Computed values

formula  symmetry  functional  remark  energy of formation [eV per atom]
V₃ReS₆Se₂  Imm2, No. 44  mBEEF  doubtful: it includes the strain energy of another functional's geometry  -0.75
Sc₃Ir₂Hg₃  P-62m, No. 189  MACE-MPA-0 (machine-learned potential)  -  -0.58
Sn₄Ge₂STe₅  P3m1, No. 156  HSE  doubtful: it includes the strain energy of another functional's geometry  -0.19
In₄AlN₃As₂  Cm, No. 8  PET-OMAD-S (machine-learned potential)  -  -0.14
CsAuF₄  P4/mmm, No. 123  SG4  -  -1.58
ThTlCuSe₃  Cmcm, No. 63  GGA-PBEsol  -  -1.03
AuCu₂Ag  P4/mmm, No. 123  HSE  -  -0.02
HfPdCuIn  F-43m  MS-PBEl  -  -0.51
ordered Hg₀.₆Zn₀.₄Te  R3m, No. 160  GAM  -  -0.14
Tl₂YBiS₄  P2/m, No. 10  PET-OMAD-S (machine-learned potential)  -  -0.98
Cd₂GeSe₄  Aem2, No. 39  GGA-PBEsol  doubtful: it relaxed to a cell whose proportions differ from the given one's by over 8%  -0.36
TiVS₂Se₂  P-3m1, No. 164  rVV10  -  -1.04
TiNbZn₄  F-43m, No. 216  HSE  doubtful: it includes the strain energy of another functional's geometry  -0.11
Sn₂CdO₂I₂  C2/m, No. 12  r2SCAN+rVV10  -  -1.17
CeRu₂BP  Cmcm, No. 63  MACE-MPA-0 (machine-learned potential)  -  -0.71
Cd₂SnMg₂Se₅  I4mm, No. 107  r2SCAN-L  doubtful: it includes the strain energy of another functional's geometry  -0.84
NaLaSn2O6  P4/mmm  SevenNet-l3i5+D3(BJ) (machine-learned potential)  -  -2.19
rutile-type TaO₂  -  HSE  doubtful: it includes the strain energy of another functional's geometry  -2.63
TaMoCo  P3m1, No. 156  r²SCAN  -  0.33
MgZr₃Ir₂NiZn₂  Amm2, No. 38  SevenNet-0 (machine-learned potential)  doubtful: it relaxed to a cell whose proportions differ from the given one's by over 8%  -0.57
TaNb2Al12  Cm  PET-OMat-S (machine-learned potential)  -  -0.19
WPSe₅  C2/c, No. 15  GGA-PBEsol  -  -0.04
Co₃Ga₂Ge₂  R-3m, No. 166  SOGGA  doubtful: it includes the strain energy of another functional's geometry  -0.36
Cs₂KRuC₆N₆  Fm-3m, No. 225  r²SCAN  -  -0.20